Computed values

formula & case & method & mean d_O-Zn to the surface prior to the kick [Å] & pre-kick Bader charge of the kicked O [e] & average Bader charge on the bonded Zn neighbours prior to recoil [e] \\
\hline
rearranged form of fluorinated wurtzite ZnO(10-10), with F & recoil ejection of O from the surface, PKA: O with 3 O–Zn bonds to the surface, depth from topmost atom: 1.73 Å, direction: outward normal, cell: 1.34 nm², temperature: 0 K & r2SCAN & 1.89 & -1.20 & 1.35 \\